{"compound": "rhodium interstitial in amorphous Ge2As3Se5", "system": "cell average, taking the minimum-energy configuration from each cell", "method": "HSE06 on r2SCAN geometries", "remark": "not checked against measurements; a learned potential made the glass; the guest binds to a flaw of the glass in some cells", "(+3/+1) charge transition level above the VBM [eV]": 0.14, "(+1/-1) charge transition level above the VBM [eV]": 0.91}
{"compound": "a-In-Ga-O (cation ratio In:Ga = 1:2)", "system": "O atom (bonded to 3 Ga at 1.78 to 2.03 Å), defect-free, melt-quenched sample 8", "method": "HSE06 on r2SCAN geometries", "remark": "such values missed their lab check; a learned potential made the glass", "¹⁷O quadrupolar coupling constant C_Q [MHz]": 5.47}
{"compound": "initially bare 4H-SiC(11-20), after adsorbing 11.2 F per nm²", "system": "reaction 1/2 F2(g) → F(surface), 1.07 nm² cell", "method": "RPBE//r2SCAN+rVV10", "remark": "r2SCAN+rVV10 missed its lab check on metals; a rebuilt layer, which a real surface needn't reach", "ΔEr averaged over coverage from 0 to this value [eV]": -4.08, "mean reaction energy between 7.5 nm⁻² and this coverage [eV]": -4.10}
{"compound": "N diffusion along the (10-12)[1-210] symmetric tilt grain boundary in hcp Ru", "method": "RPBE", "remark": "the same calculation in r2SCAN missed its lab check", "activation energy Q for diffusion parallel to [1-210], incl. any defect formation [eV]": 0.68, "activation energy Q for diffusion parallel to [10-1-1], incl. any defect formation [eV]": 1.76, "activation energy in the easiest direction minus the bulk value [eV]": -0.20, "activation energy in the easiest direction minus the bulk value, plus the segregation energy [eV]": -1.17}
{"compound": "host oxygen atom close to the amorphous Al2O3/SnO(001) interface", "system": "1.5 Å into the amorphous Al2O3 from interface 2, total charge +1, reaction: O-H → H on another O, sought towards the channel's middle", "method": "r2SCAN+rVV10", "remark": "one path at one site in one model; only H's modes are counted; not checked against measurements", "zero-point energy of the transition state minus that of the reactant state, with hydrogen [eV]": -0.123, "ZPE correction to the forward barrier (D) [eV]": -0.087, "zero-point correction to the reverse barrier with hydrogen [eV]": -0.112, "zero-point energy correction to the reverse barrier for deuterium [eV]": -0.079, "ΔZPE of reaction for H [eV]": -0.011, "change in reaction energy due to zero-point energy, deuterated [eV]": -0.008}
{"compound": "borophosphosilicate glass with three B and two P to 14 Si (modelled as Si28B6P4O75)", "system": "reaction Si-O + HCl → Si-Cl + H-O of one molecule with one Si-O bond, at one 1.6 Å bond picked as typical, with the attacked Si bonded to 4 O, and the leaving O to 2 Si at an angle of 138° to the bond", "method": "r2SCAN on r2SCAN+rVV10 geometries", "remark": "the same calculation in r2SCAN+rVV10 missed its lab check on reaction energies; the glass is a bond-switching model; the attacked bond doesn't fully break", "ΔE_rxn (vs. free molecule + empty glass, negative = favourable) [eV]": 1.52}
{"compound": "pristine AlN(10-10)", "system": "surface Al atom (bonded to 3 N, and to O of the adsorbate; level with the adsorbate-free surface's top heavy atom; one of 2 alike) beside reacted hexafluoroacetylacetone (enol) (split into C5H2F5O2 (on Al and N) and F (on Al)), surface concentration Γ = 1.08 nm⁻²", "method": "HSE06 ΔSCF on r2SCAN+rVV10 geometries", "remark": "its lab check passed, but had no case like this; other products may be lower", "binding energy offset of the aluminum 2p3/2 photoemission peak from the substrate's own peak [eV]": 1.18}
{"compound": "near-interface V_Ge in a SiO2/Si0.75Ge0.25(110) stack (Si0.75Ge0.25 strained to the Si lattice)", "system": "Si0.75Ge0.25 side of interface 2, depth 4.6 Å, 4 Si first neighbours", "method": "HSE06", "remark": "one site in one model; the defect moves or rebonds away from this site; this method missed its lab check", "isotropic 29Si hyperfine splitting constant of the atom bearing the most spin density, in the +1 charge state [MHz]": -215.1}
{"compound": "orthorhombic Ta3N5", "system": "tantalum-site lithium (Li_Ta), Wyckoff position 4c, coordinated by 6 N at an average distance of 2.08 Å", "method": "G0W0@r2SCAN + r2SCAN relaxation energies", "remark": "a charge may not be stable; not converged with the cell's size; not checked against measurements", "(+2/+1) charge transition level above the VBM [eV]": 0.85}
{"compound": "Si3H8* → SiH3SiH2* + SiH3* step on Si-terminated TaSi2(10-12) already holding 7.9 CH3* per nm²", "system": "lateral cell area: 1.53 nm²", "method": "optB88-vdW//rev-vdW-DF2", "remark": "the same calculation in rev-vdW-DF2 missed its lab check on clean surfaces' barriers; the layer has a lower arrangement that the search missed; the surface itself rearranges; counts from the reactant's rearranged layer; the top may be too high, as its layer is in a higher form than the reactant's; it binds differently on the clean surface; the clean surface's value is doubtful; further bonds break past the saddle", "transition-state destabilisation relative to the clean surface, both energies referenced to the gas (positive = less stable) [eV]": 1.63}
{"compound": "the gas-phase ligand exchange GaH2(CH3) + SiH4 → GaH3 + SiH3CH3", "method": "ωB97X-D3(BJ)", "298 K reaction entropy at 1 bar [J/(mol K)]": -11.4, "vibrational zero-point term in ΔrH [kJ/mol]": 0.7}
{"compound": "bare β-Ga2O3(010)", "system": "surface Ga atom (bonded to H and 3 O; 0.1 Å above the adsorbate-free surface's top heavy atom) beside reacted SiH4 (split into SiH3 (on O) and H (on Ga)), coverage 0.73 per nm²", "method": "r2SCAN on r2SCAN+rVV10 geometries", "remark": "the surface is metastable, as it has a lower form; other products may be lower", "ground-state Bader charge of Ga [e]": 1.63, "QTAIM charge of Ga in the presence of the core hole, including the hole's charge [e]": 2.02}
{"compound": "the aqueous oxidation of the In-As bond of In(OH)2(H2O)-AsH2 (a cluster model of InAs) by H2O2", "system": "2 further explicit waters, etchant at 1 mol/L, multistep oxidation", "method": "LC-ωPBE-D3(BJ)/SMD//B3LYP-D4", "remark": "this method missed its lab check; the metal has fewer neighbors than in many solids, so may react far more easily than its film; the metal may hold too few waters; ωB97M-V's barriers on metals are below measured ones", "overall free-energy barrier ΔG‡ (25 °C, largest climb from the reactants or any earlier minimum) [kJ/mol]": 153.5, "lg(k/s⁻¹) per bond from Eyring theory at 25 °C and c(etchant) = 1 mol/L": -14.1}
{"compound": "hexagonal NbN", "space_group": "P-6m2", "system": "vacancy-mediated gallium diffusion, at a N lattice site with a paired N vacancy, rich limits bounded by the pure elements or by spontaneously forming vacancies, no competing compounds included", "method": "r²SCAN", "remark": "this method missed its lab check; diffusion in real samples may be far faster", "activation energy for diffusion including vacancy formation in the niobium-rich limit [eV]": 4.92, "activation energy for diffusion including vacancy formation in the nitrogen-rich limit [eV]": 7.58}
{"compound": "the reactant complex of the gas-phase ligand exchange HfH3I + BH3 → HfH4 + BH2I", "system": "singlet", "method": "ωB97M-V//ωB97X-D3(BJ)", "remark": "not checked against measurements", "enthalpy change from the free reactants at 298 K [kJ/mol]": -237.5}
{"compound": "α-Al2O3", "space_group": "R-3c", "system": "interstitial hydrogen atom complexed with aluminum-site zirconium (H_i–Zr_Al), charge -2, spin 1, about C3 symmetry, nucleus: Al with 6 O at 1.84 to 1.98 Å, 4.77 Å from the atom with the most spin, mean of 3 alike", "method": "HSE06", "remark": "the isotropic part lacks core polarization", "principal ²⁷Al hyperfine coupling of smallest magnitude [MHz]": 4.41, "intermediate-magnitude principal value of the ²⁷Al hyperfine tensor [MHz]": 4.58, "aluminum-27 A-tensor principal value with the largest magnitude [MHz]": 5.33}